Simulation summary

formula; space group; theory; result
Pd8AlSe2; C2/m; DFT-r2SCAN; "bare Drude plasma energy 3.28 eV; unscreened plasma energy (minimum over polarisation directions) 2.69 eV; plasmonic figure of merit −ε′/ε″ at 633 nm 0.26; fraction of incident sunlight absorbed by an opaque specimen 41 %; visible light transmittance of a 10 nm film 28 %; hyperbolic window width 0.00 eV"
Y5Pd4Zn; P4/mmm; DFT-r2SCAN; "bare Drude plasma energy 5.04 eV; unscreened plasma energy (minimum over polarisation directions) 4.67 eV; ħω of the lowest plasmon 11.29 eV; plasmonic figure of merit −ε′/ε″ at 633 nm 0.61; fraction of incident sunlight absorbed by an opaque specimen 40 %; visible light transmittance of a 10 nm film 48 %"
Ca1 Cu2 Zn5; Immm; DFT-r2SCAN; "bare Drude plasma energy 6.86 eV; unscreened plasma energy (minimum over polarisation directions) 6.52 eV; ħω of the lowest plasmon 11.36 eV; plasmonic figure of merit −ε′/ε″ at 633 nm 2.0; fraction of incident sunlight absorbed by an opaque specimen 17 %; visible light transmittance of a 10 nm film 32 %"
Ag1 Al1 Zr1; Pnma; DFT-r2SCAN; "bare Drude plasma energy 2.04 eV; unscreened plasma energy (minimum over polarisation directions) 1.85 eV; ħω of the lowest plasmon 13.91 eV; plasmonic figure of merit −ε′/ε″ at 633 nm 0.12; fraction of incident sunlight absorbed by an opaque specimen 43 %; visible light transmittance of a 10 nm film 28 %"
Y2HfRh5B2; P4/mbm; DFT-r2SCAN; "bare Drude plasma energy 3.53 eV; unscreened plasma energy (minimum over polarisation directions) 2.01 eV; ħω of the lowest plasmon 12.98 eV; fraction of incident sunlight absorbed by an opaque specimen 47 %; visible light transmittance of a 10 nm film 33 %; hyperbolic window width 0.00 eV"
La3 P4 Pd7; C2/m; DFT-r2SCAN; "bare Drude plasma energy 2.49 eV; unscreened plasma energy (minimum over polarisation directions) 1.88 eV; ħω of the lowest plasmon 14.04 eV; fraction of incident sunlight absorbed by an opaque specimen 52 %; visible light transmittance of a 10 nm film 28 %; hyperbolic window width 0.00 eV"
GdAg2Zn3; P6/mmm; DFT-r2SCAN; "bare Drude plasma energy 4.94 eV; unscreened plasma energy (minimum over polarisation directions) 4.88 eV; ħω of the lowest plasmon 11.65 eV; plasmonic figure of merit −ε′/ε″ at 633 nm 0.87; fraction of incident sunlight absorbed by an opaque specimen 33 %; visible light transmittance of a 10 nm film 41 %"
Co8 Mn1; I4/mmm; DFT-r2SCAN; "bare Drude plasma energy 6.28 eV; unscreened plasma energy (minimum over polarisation directions) 6.14 eV; ħω of the lowest plasmon 12.03 eV; plasmonic figure of merit −ε′/ε″ at 633 nm 0.38; fraction of incident sunlight absorbed by an opaque specimen 33 %; visible light transmittance of a 10 nm film 21 %"
Mo1 Nb15; Cmmm; DFT-r2SCAN; "bare Drude plasma energy 7.21 eV; unscreened plasma energy (minimum over polarisation directions) 6.66 eV; ħω of the lowest plasmon 10.71 eV; plasmonic figure of merit −ε′/ε″ at 633 nm 0.12; fraction of incident sunlight absorbed by an opaque specimen 31 %; visible light transmittance of a 10 nm film 20 %"
Al1 Au2; Pnma; DFT-r2SCAN; "bare Drude plasma energy 6.78 eV; unscreened plasma energy (minimum over polarisation directions) 5.77 eV; plasmonic figure of merit −ε′/ε″ at 633 nm 0.73; fraction of incident sunlight absorbed by an opaque specimen 25 %; visible light transmittance of a 10 nm film 17 %; hyperbolic window width 0.00 eV"
Ru1 Si3 Sr1; I4mm; DFT-r2SCAN; "bare Drude plasma energy 4.39 eV; unscreened plasma energy (minimum over polarisation directions) 3.89 eV; ħω of the lowest plasmon 16.07 eV; plasmonic figure of merit −ε′/ε″ at 633 nm 0.59; fraction of incident sunlight absorbed by an opaque specimen 37 %; visible light transmittance of a 10 nm film 33 %"
Pb1 Sn1 Y1; Cmcm; DFT-r2SCAN; "bare Drude plasma energy 5.41 eV; unscreened plasma energy (minimum over polarisation directions) 4.57 eV; ħω of the lowest plasmon 13.52 eV; plasmonic figure of merit −ε′/ε″ at 633 nm 0.41; fraction of incident sunlight absorbed by an opaque specimen 34 %; visible light transmittance of a 10 nm film 26 %"
In1 Pt1 Rh1 Ti1; I4̄m2; DFT-r2SCAN; "bare Drude plasma energy 2.38 eV; unscreened plasma energy (minimum over polarisation directions) 1.83 eV; ħω of the lowest plasmon 12.47 eV; fraction of incident sunlight absorbed by an opaque specimen 46 %; visible light transmittance of a 10 nm film 17 %; hyperbolic window width 0.00 eV"
Ba1 Pd1 Sn2; R3̄m; DFT-r2SCAN; "bare Drude plasma energy 3.97 eV; unscreened plasma energy (minimum over polarisation directions) 2.78 eV; ħω of the lowest plasmon 11.21 eV; fraction of incident sunlight absorbed by an opaque specimen 53 %; visible light transmittance of a 10 nm film 40 %; hyperbolic window width 0.00 eV"
Al1 Ca3 Ni3; Cmcm; DFT-r2SCAN; "bare Drude plasma energy 3.30 eV; unscreened plasma energy (minimum over polarisation directions) 2.17 eV; ħω of the lowest plasmon 11.96 eV; plasmonic figure of merit −ε′/ε″ at 633 nm 0.33; fraction of incident sunlight absorbed by an opaque specimen 40 %; visible light transmittance of a 10 nm film 33 %"
C1 Ge1 Ta1 V1; P6₃mc; DFT-r2SCAN; "bare Drude plasma energy 4.11 eV; ħω of the lowest plasmon 21.74 eV; fraction of incident sunlight absorbed by an opaque specimen 42 %; visible light transmittance of a 10 nm film 26 %; hyperbolic window width 0.00 eV; average interband dielectric loss factor ε″ over the 800–2500 nm band 43"